DFT results

## orthorhombic TiOCl (Pmmn)
LAK results
enthalpy of formation: -2.69 eV atom⁻¹
expt.: formation enthalpy -180 kcal/mol (298 K)